DFT results

Pmmn RuB2(110) on I-4 ZnGa2S4(100)
functional: r2SCAN+rVV10
remark: this method failed a lab check: work of separation
separation work: 1.16 J/m2